[HSE06 on r²SCAN geometries] amorphous InGaZnO4 (cooled at 270 K/ps), In atom (neighbours O at 2.09, 2.13, 2.17, 2.32 and 2.44 Å; H at 1.79 Å; nearest metal Ga at 2.98 Å; 1.79 Å from the defect) at an O vacancy holding one H (charge 0; as H on metal; the missing O was bonded to 2 In and 1 Ga; nearest metals Ga at 1.9 Å, In at 2.3 Å, Zn at 2.7 Å, In at 2.7 Å and In at 3.6 Å) (remark: not checked against measurements; a learned potential made the glass; it may ionize in a larger cell; this method's Ga and In couplings were 30 to 70% too small in two measured radicals; the isotropic part lacks core polarization; this form is never the stable one in HSE06): a_iso(¹¹⁵In) = 51.5 MHz, smallest-magnitude principal value of the ¹¹⁵In hyperfine tensor = 45.2 MHz, principal ¹¹⁵In hyperfine coupling constant of intermediate magnitude = 46.1 MHz, largest-magnitude principal value of the ¹¹⁵In hyperfine tensor = 63.3 MHz